Calculated properties

We ran DFT (PBEsol) on Na4Cu6ZnP16 (I-43m) and found that its bulk modulus K is 85 GPa.

We ran DFT (r2SCAN) on Na₃O₁₂Ru₄ (R-3) and found that its density ρ is 4.24 g cm⁻³, its signed distance to the hull of all other phases (positive above) is 36 meV/atom, its cohesive energy (E_coh) is 4.56 eV atom⁻¹ and its electronic DOS g(EF) is 0.29 per eV per atom.

When Ge₄Ta₃Y₂ (P4₁2₁2) is calculated with DFT (r2SCAN), the modulus of rigidity is 96 GPa and the E-modulus is 235 GPa.

We ran r2SCAN+rVV10 on Tl2Sc4O7 (C2/m) (remark: with spin-orbit coupling) and found that its signed distance to the hull of all other phases (positive above) is 86 meV/atom.

When N₂Sn₂Zr₃ (R-3m) is calculated with DFT (r2SCAN), the volume per atom is 16.8 A^3/atom.

When Al₂AsBeInSe₃Te (P1) is calculated with DFT (r2SCAN), the bulk modulus K is 44 GPa.

We ran r2SCAN+D4 on Al₂S₂Si (P-3m1) and found that its bulk modulus K is 37 GPa.

We ran DFT (r2SCAN) on a neutral Hf vacancy in Sc18Hf4Zn41 (P3) (Hf-rich) and found that its ΔEf is 0.64 eV.

We ran DFT (r2SCAN) on takedaite (B₂Ca₃O₆) and found that its density ρ is 3.12 g cm⁻³, its signed distance to the hull of all other phases (positive above) is -52 meV/atom and its cohesive energy (E_coh) is 6.39 eV atom⁻¹. Experiment gives B2Ca3O6 (R-3c) a density of 3.096 g/cm³ (calculated from X-ray cell).

We ran DFT (r2SCAN) on AsNb₈S (P4mm) and found that its volume per atom is 17.9 A^3/atom.

We ran r2SCAN+rVV10 on copper in an interstitial position in GeHg₂Se₂Te₂ (C2) (remark: in a cell of 14 atoms) and found that its relaxation volume of one Cu interstitial is 18.2 Å^3.

We ran r2SCAN+rVV10 on MoO₆Zn₃ (P-42₁m) and found that its volume per atom is 11.6 A^3/atom.

We ran DFT (r2SCAN) on the (101) facet of NiPt₂V (Pmmn) (without spin polarization) and found that its γ_surf is 2.35 J/m².

We ran DFT (r2SCAN) on BiNb₂O₆ (C2/c) (remark: the magnetic order is undecided) and found that its largest atomic magnetic moment is 0.23 Bohr magnetons, its magnetisation μ0M is 0.10 T and its energy change from FM to the most stable non-FM ordering is 3 meV per magnetic atom.

We ran r2SCAN+rVV10 on Ac₁₆AsGa₈N₂₃ (P2) and found that its magnetic moment is 0.00 Bohr magnetons per atom.

We ran BEEF-vdW on Ge₆Lu₂Ni (C2/m) and found that its formation energy per atom is -0.43 eV atom⁻¹.